DFT results

VSi2P4 (R3m) by r2SCAN -> V/N 19.1 Å³ per atom
KBa11Ti9V3N24 (Cmm2) by r2SCAN -> V/N 15.7 Å³ per atom
SrCs2Te2 (Ibam) by r2SCAN -> V/N 54.4 Å³ per atom
NaTlBr2F2 (R-3m) by r2SCAN -> V/N 20.9 Å³ per atom
IrSb2O5 (Pmmn) by r2SCAN+rVV10 -> V/N 12.7 Å³ per atom
CuWNO6 (P-1) by r2SCAN+rVV10 -> V/N 11.3 Å³ per atom
Ga8Si (Pmna) by r2SCAN -> V/N 19.2 Å³ per atom
CuSrSb2O5 (P4/mbm) by r2SCAN -> V/N 13.4 Å³ per atom